Computed values

r²SCAN+rVV10 gives triclinic Re4Al11 (#2) a net transport spin polarization along the majority-spin direction of 0.0 %, an rms Fermi velocity of 2.46 10⁵ m/s, a minimum plasma frequency over all directions of 1.23 eV, a ρλ figure of merit of 44.3 10⁻¹⁶ Ω m², a ρλ along the best axis of 35.9 10⁻¹⁶ Ω m² and a ρ0λ along the worst transport axis of 74.2 10⁻¹⁶ Ω m².